Calculated properties

## Si-site P at the commensurate tetragonal MoSi₂(110)/TiN(111) heterointerface, N-terminated on the TiN side, solute on an Si site, 1.8 Å from the interface, 0.71 nm²/solute, 4:9 matched surface cells, rotated 0.1°, TiN strained by 0.9%/0.6%
r2SCAN results
remark: not checked against measurements; an idealized interface, with no sites tried inside the TiN
segregation energy E_seg (zero: solute substituting in bulk MoSi₂, negative: bound): -0.31 eV